oxygen vacancy in amorphous indium–gallium–zinc oxide (In:Ga:Zn atomic ratio 3:1:2), 168-atom sample no. 1, Fermi level at the conduction band minimum, against ½O2 by hybrid DFT (HSE06) (remark: a learned potential made the glass; not checked against measurements) -> defect formation energy at the lowest-energy site, q = 0 2.45 eV